Simulation summary

When interstitial F in amorphous In-Zn oxide (In:Zn = 1:1) (mean over sites) is calculated with HSE06 (relaxed in HSE06) (remark: a learned potential made the glass; not checked against measurements; a lower hop is often missed; one hop doesn't show how mobile it is), the lowest single-hop migration barrier of F, charge -1 is 0.97 eV.
We ran HSE06 on interstitial H in amorphous In-W-Zn oxide (In:W:Zn = 3:1:2) (mean over 3 sites with 1 In around the site) (remark: a learned potential made the glass; not checked against measurements) and found that its ΔE‡ of the lowest-barrier hop from H on metal to hydroxyl, defect charge -1 is 0.99 eV.
We ran HISS on Cl on O's site in amorphous In2O3 (mean over sites) (remark: a learned potential made the glass; not checked against measurements; a lower hop is often missed; one hop doesn't show how mobile it is) and found that its lowest single-hop migration barrier of Cl, charge +1 is 1.23 eV.
We ran HSE06 on H interstitial in 2:1:3 (In:Ga:Zn) amorphous In-Ga-Zn oxide (2-Zn environment, 3-site mean) (remark: a learned potential made the glass; not checked against measurements; in r2SCAN it would probably ionise first at some sites; a larger cell would probably lower r2SCAN's barrier at most sites) and found that its ΔE‡ of the lowest-barrier hop from H on metal to hydroxyl, defect charge -1 is 1.04 eV.
We ran DD-PBE0 on F interstitial in amorphous In-Zn-O (In:Zn = 1:3) (site-averaged) (remark: a learned potential made the glass; not checked against measurements; a lower hop is often missed; one hop doesn't show how mobile it is) and found that its lowest single-hop migration barrier of F, charge -1 is 0.81 eV.
We ran HSE06 on Cl_O in a-InGaZnO$_{4}$ (cooling rate 3 K/ps) (site-averaged) (remark: a learned potential made the glass; not checked against measurements; a lower hop is often missed; one hop doesn't show how mobile it is; the sites that gave a value needn't be typical) and found that its lowest single-hop migration barrier of Cl, charge +1 is 2.18 eV.
When an interstitial N2 molecule in amorphous In-Ga-Zn oxide (In:Ga:Zn = 2:2:1) (mean over sites beside voids) is calculated with HSE06 (relaxed in HSE06) (remark: a learned potential made the glass; not checked against measurements; a lower hop is often missed; one hop doesn't show how mobile it is; the sites that gave a value needn't be typical), the minimum energy barrier for one N$_{2}$ hop to another site at charge 0 is 1.24 eV.
When one H substituting for O in amorphous In-Sn-Zn oxide (In:Sn:Zn = 1:1:1) (site-averaged) is calculated with HSE06 (relaxed in HSE06) (remark: a learned potential made the glass; not checked against measurements; in r2SCAN it would probably ionise first at some sites), the ΔE‡ of the lowest-barrier hop from H on metal to hydroxyl, defect charge +1 is 1.20 eV and the minimum one-step diffusion barrier for H hopping between metal neighbors in the +1 charge state is 2.03 eV.
When F interstitial in amorphous Ga-Zn-O (Ga:Zn = 1:1) (mean over 5 sites with 1 Ga + 1 Zn around the defect's anion) is calculated with HSE06 (remark: a learned potential made the glass; not checked against measurements; a lower hop is often missed; one hop doesn't show how mobile it is), the lowest single-hop migration barrier of F, charge -1 is 1.12 eV.
We ran r²SCAN on H interstitial in 3:1:2 (In:Mg:Zn) amorphous In-Mg-Zn oxide (site-averaged) (remark: a learned potential made the glass; not checked against measurements; in r2SCAN it would probably ionise first at some sites) and found that its minimum one-step diffusion barrier for H hopping between metal neighbors in the -1 charge state is 0.73 eV.
When Cl on O's site in amorphous Ga-Zn oxide (Ga:Zn = 5:1) (mean over sites) is calculated with r²SCAN (remark: a learned potential made the glass; not checked against measurements; a lower hop is often missed; one hop doesn't show how mobile it is), the lowest single-hop migration barrier of Cl, charge +1 is 1.64 eV.
When H interstitial in amorphous In-Y-O (In:Y = 5:1) (site-averaged) is calculated with DD-PBE0 (remark: a learned potential made the glass; not checked against measurements), the lowest barrier for a single proton hop to another O in the +1 charge state is 0.68 eV.
When F interstitial in 1:3:6 (In:Ga:Zn) amorphous In-Ga-Zn oxide (mean over 3 sites with 3 Zn around the defect's anion) is calculated with HSE06 (remark: a learned potential made the glass; not checked against measurements; a lower hop is often missed; one hop doesn't show how mobile it is), the lowest single-hop migration barrier of F, charge -1 is 1.14 eV.
When O-site F in amorphous Ga-Zn mixed oxide ([Ga]:[Zn] = 2:1) (site-averaged) is calculated with HSE06 (remark: a learned potential made the glass; not checked against measurements; a lower hop is often missed; one hop doesn't show how mobile it is), the lowest single-hop migration barrier of F, charge +1 is 1.57 eV.
When O-site F in amorphous In-Zn mixed oxide ([In]:[Zn] = 2:1) (site-averaged) is calculated with HSE06 (relaxed in HSE06) (remark: a learned potential made the glass; not checked against measurements; a lower hop is often missed; one hop doesn't show how mobile it is; the sites that gave a value needn't be typical), the lowest single-hop migration barrier of F, charge +1 is 1.26 eV.
We ran HSE06 on O interstitial in amorphous In-Ga-O (In:Ga = 2:1) (mean over 3 sites with 2 In + 1 Ga around the defect's anion) (remark: a learned potential made the glass; not checked against measurements; it may sooner change its charge at some sites; a lower hop is often missed) and found that its lowest single-hop barrier (charge -2, the spare oxide ion moves on) is 1.00 eV.